Computed values

[DFT-r2SCAN] Zr₃Au₂Zn₄, thin (001)-oriented layer, about 14 Å thick ({10-11} on the underlying hexagonal axes), with Mg for the outermost Zn: density of states N(E) averaged over approximately E_F ± 0.2 eV = 0.545 states/eV per atom
[rVV10] YZnSn2 (space group P4/nmm), (100) surface, 8.6 Å film: vacuum work function = 4.05 eV
[DFT-HSE06] monoclinic Hf₃Zr₂N₅ (space group No. 8), neutral antisite Hf on the Zr sublattice (site 1 of 2), 30-atom cell: density of states N(E) averaged over approximately E_F ± 0.4 eV = 0.258 states/eV per atom
[DFT-PBEsol] (101)-oriented tetragonal CeCoSb₂ surface (space group No. 129), 11.8 Å film: density of states N(E) averaged over approximately E_F ± 0.2 eV = 1.331 states/eV per atom, near-E_F spin polarization = 16.72 %, maximum atom-resolved spin moment = 1.040 μ_B
[optB88-vdW] La2Ni3IrGe4 (space group Cmm2), As substituting for Ge (next to 2 Ir and 2 Ni), 1 in 12 (remark: doubtful: it includes the strain energy of another functional's geometry): substitutional energy = -0.07 eV
[LDA+U] ilmenite CdSnO3 (space group R-3), Cu substituting for Sn, 1 in 8: M_tot per cell = 1 μ_B, maximum atom-resolved spin moment = 0.591 μ_B
[DFT-r2SCAN] monoclinic TaSn₃S₄Se₄ (space group No. 6): density of states N(E) averaged over approximately E_F ± 0.4 eV = 0.215 states/eV per atom
[evGW@r²SCAN] rhombohedral Ga₃N₂P (space group No. 146), Mn substituting for Ga (next to 3 N and 1 P), 1 in 24 (remark: doubtful): calculated largest gap near E_F = 0.958 eV, calculated HOMO-LUMO gap = 0.958 eV
[DFT (LDA)] NiCu4Al2 (space group R3m): density of states N(E) averaged over approximately E_F ± 0.2 eV = 0.393 states/eV per atom
[DFT (LDA)] InAl₂NAs₂, thin (112̄0)-oriented layer, about 8 Å thick (on the ordered crystal's own axes): EA = 4.55 eV
[r²SCAN+rVV10] GaVO4 (space group Cmcm): average volume per atom = 11.3 Å^3/atom
[DFT-r2SCAN] MgYAuAg, thin (110)-oriented layer, about 7 Å thick, with Hg for the outermost Ag: density of states N(E) averaged over approximately E_F ± 0.2 eV = 0.735 states/eV per atom
[DFT-r2SCAN] monoclinic ZnWO₄, P substituting for Zn, 1 in 8: M_tot per cell = 1 μ_B
[SG4] (101̄0)-oriented rhombohedral MgPdF₆ surface (space group No. 148), 7.2 Å film (remark: doubtful: it includes the strain energy of another functional's geometry): surface formation energy = 1.03 J m⁻²
[DFT-r2SCAN] CaMg2Cu4, (100) film, about 13 Å thick (on the ordered crystal's own axes), with Li for the outermost Cu: calculated electronic band gap = 0.00 eV
[DFT-PBEsol] orthorhombic VPd₄Cu₃ (space group No. 51), Mo substituting for vanadium, 1 in 4: lattice parameter a = 8.663 Å, b = 5.452 Å, cell length c = 4.489 Å, average distance from the dopant site to its 12 nearest neighbors = 2.669 Å, ΔV/V (per-atom volumes) = 0.708 %
[LAK] Pb7Sn2 (space group P-31m): average volume per atom = 34.0 Å^3/atom
[r²SCAN+rVV10] tetragonal TiBi₂ (space group No. 140) (remark: doubtful: it includes the strain energy of another functional's geometry): formation energy per atom = -0.18 eV atom⁻¹
[DFT-r2SCAN] (001)-oriented monoclinic Sr₅Ca₂ surface (space group No. 15), 10.6 Å film (remark: doubtful): density of states N(E) averaged over approximately E_F ± 0.2 eV = 1.417 states/eV per atom
[AM05] hexagonal TaRu₅ (space group No. 189): density of states N(E) averaged over approximately E_F ± 0.2 eV = 1.060 states/eV per atom
[vdW-DF-cx] (100)-oriented orthorhombic Ta₃Mo surface (space group No. 51), 9.2 Å film: calculated electronic band gap = 0.00 eV
[optB88-vdW] (112̄0)-oriented trigonal Hf₂TaC₂N surface (space group No. 156), 6.4 Å film: vacuum work function = 3.95 eV
[DFT-r2SCAN] tetragonal Ga₂Al (space group No. 123), Ge substituting for Ga, 1 in 36: substitutional energy = 0.31 eV
[r²SCAN-L] Pd5Ni (space group R32): density of states N(E) averaged over approximately E_F ± 0.4 eV = 1.528 states/eV per atom, near-E_F spin polarization = -38.82 %, maximum atom-resolved spin moment = 1.048 μ_B